According to DFT (PBEsol), Ti<sub>3</sub>Cu<sub>3</sub>S<sub>8</sub> (R-3m) has an electronic density of states near the Fermi level (within about 0.4 eV) of 0.413 states/eV per atom, a G<sub>Hill</sub> of 28.51 GPa, an E<sub>Hill</sub> of 78.18 GPa, a C<sub>11</sub> of 149.4 GPa, a C<sub>12</sub> of 71.72 GPa and a C<sub>13</sub> of 76.87 GPa.
According to DFT (r2SCAN), Pd (Fm-3m) has an electronic density of states near the Fermi level (within about 0.4 eV) of 1.753 states/eV per atom.